DFT results

LDA run on Na₅H₄F (space group R-3m), Hᵢ⁰, supercell of 30 atoms (remark: doubtful) finished: net spin moment of the cell = 0.250 μB, largest spin moment on one atom = 0.056 μB
PBEsol run on Mg₂CuGaSe₄ (space group I-42m), Cl_Se, site fraction 1/20 finished: net spin moment of the cell = 0.926 μB, largest spin moment on one atom = 0.217 μB
HSE06 run on TiMo₃C₂N₂ (space group P3m1), V_Mo⁰ (site 1 of 3), supercell of 32 atoms (remark: doubtful) finished: net spin moment of the cell = 2.781 μB
r2SCAN run on PdCuGaO₄ (space group Imma), V_Pd⁰, supercell of 28 atoms (remark: doubtful) finished: net spin moment of the cell = 4 μB, largest spin moment on one atom = 0.631 μB
PBEsol run on KNa₂P (space group Pmmn), Pᵢ⁰, supercell of 32 atoms (remark: doubtful: the moment doesn't fit the electron count, so bands are partly filled on this k-mesh) finished: net spin moment of the cell = 0.778 μB, largest spin moment on one atom = 0.144 μB
r2SCAN run on ScAlN₂ (space group Pmc2₁), Ge_Al, site fraction 1/8 (remark: doubtful: the moment doesn't fit the electron count, so bands are partly filled on this k-mesh) finished: net spin moment of the cell = 0.725 μB, largest spin moment on one atom = 0.071 μB
BEEF-vdW run on Ag₂ZnGeTe₄ (space group I-4), substitutional vanadium on the Ge site, site fraction 1/4 finished: net spin moment of the cell = 1.001 μB, largest spin moment on one atom = 1.442 μB
r2SCAN run on HgCN₂ (mercury(II) cyanamide) (space group P2₁/c), Cu_Hg, site fraction 1/8 finished: net spin moment of the cell = 1 μB, largest spin moment on one atom = 0.568 μB
r2SCAN+D3(BJ) run on Ga₇P₆As (space group R3), V_Ga⁰ (site 1 of 3), supercell of 28 atoms (remark: doubtful: the moment doesn't fit the electron count, so bands are partly filled on this k-mesh) finished: net spin moment of the cell = 2.778 μB, largest spin moment on one atom = 0.341 μB
r2SCAN-L run on Li₃RuO₄ (space group P2/c), Cl_O (next to 5 Li and 1 Ru), site fraction 1/16 finished: net spin moment of the cell = 1 μB, largest spin moment on one atom = 1.854 μB
GAM run on hexagonal gallium(III) sulfide, Sb_S (site 1 of 3), site fraction 1/18 (remark: doubtful) finished: net spin moment of the cell = 0.250 μB, largest spin moment on one atom = 0.060 μB
PBEsol run on Si2CN4 (space group Aea2), Ni substituting for Si, 25% Ni finished: net spin moment of the cell = 2.046 μB, largest spin moment on one atom = 1.157 μB
r2SCAN+D3(BJ)-ATM run on Ba₂ZnO₃ (space group C2/c), C_O (site 1 of 4), site fraction 1/12 finished: net spin moment of the cell = 2 μB, largest spin moment on one atom = 1.034 μB
PBEsol run on CaAlB3O7 (space group Cmme), Cd substituting for Al, 1 in 4 finished: net spin moment of the cell = 1 μB, largest spin moment on one atom = 0.182 μB
PBEsol run on Ge₂Si (space group P31m), Mn_Si, site fraction 1/12 (remark: doubtful) finished: net spin moment of the cell = 3 μB
LDA+U run on Li₃UO₄ (space group I4/mmm), V_U⁰, supercell of 40 atoms finished: net spin moment of the cell = 0.999 μB, largest spin moment on one atom = 0.325 μB